transition-state theory on PBEsol with r2SCAN+rVV10's prefactor run on isolated Co adatom on a pseudomorphic Zn monolayer on Cu(100) (remark: not checked against measurements; the adatom is metastable, as it's lower once it enters or rearranges the surface; the adatom is partly embedded, or the surface buckles under it; the added element's arrangement is assumed; the prefactor is assumed, and may be tenfold off) finished: rate per path of the adatom exchange mechanism with a surface-layer atom at 25 °C = 1100 s⁻¹, rate per path of the adatom exchange mechanism with a surface-layer atom at 100 °C = 90000 s⁻¹, rate per path of the adatom exchange mechanism with a surface-layer atom at 250 °C = 1.3e+07 s⁻¹, rate per path of the adatom exchange mechanism with a surface-layer atom at 400 °C = 2.2e+08 s⁻¹